{"formula": "reaction Ru(cymene)(chd)* → Ru(cyclo[C(C(CH3)2)CHCHC(CH3)CHCH])(chd)* + H* on Ru(0001) precovered with 0.6 cymene per nm²", "case": "1.59 nm² cell, chd: 1,3-cyclohexadiene, cymene: p-cymene", "xc": "RPBE//rev-vdW-DF2", "energy of the transition state less that on the clean surface, both relative to the gas [eV]": 0.55}